First-principles data

- rhombohedral BaGa$_{2}$GeO$_{6}$ (space group R-3, No. 148), ordering with R-3 symmetry, 67% of pairs unlike: HSE06 theoretical energy band gap 5.18 eV
- rhombohedral LaAlO3 (space group R-3c), +2% biaxial strain in the (10-10) plane, other dimensions held: HSE06 theoretical energy band gap 5.45 eV [lab value: unstrained LaAlO3 (perovskite, R-3c): band gap 5.6 eV]
- monoclinic C$_{10}$H$_{4}$I$_{2}$N$_{4}$S$_{4}$ (space group P2$_{1}$/c, No. 14): HSE06+D3(BJ) theoretical energy band gap 1.60 eV
- orthorhombic Ni$_{6}$Cu$_{5}$Al (space group Immm, No. 71), [010] axis strained uniaxially by +1%: EV93 theoretical energy band gap 0.00 eV
- triclinic C$_{14}$H$_{14}$Cl$_{2}$N$_{2}$OHg (space group P-1, No. 2): M06-2X theoretical energy band gap 5.30 eV
- UAu4Al (space group F-43m): PBEsol theoretical energy band gap 0.00 eV
- hexagonal TiCr$_{2}$TaC$_{2}$ (space group P6$_{3}$/mmc, No. 194): HSEsol theoretical energy band gap 0.00 eV
- triclinic CoIrSb$_{2}$O$_{8}$ (space group P-1, No. 2), +1.5% equibiaxial strain in (010): PBEsol+DMFT theoretical energy band gap 0.00 eV
- monoclinic C$_{14}$F$_{8}$S$_{2}$ (space group P2$_{1}$/c, No. 14): B3PW91 theoretical energy band gap 4.09 eV
- monoclinic Lu$_{3}$ZrRu$_{4}$ (space group C2/m, No. 12): HSE06 theoretical energy band gap 0.00 eV
- Ni6InSb (space group P4/mmm): HSE12s theoretical energy band gap 0.00 eV
- hexagonal YAuO$_{2}$ (space group P6$_{3}$/mmc, No. 194), +1% (0001) biaxial strain, out-of-plane dimension fixed: PBEsol theoretical energy band gap 2.65 eV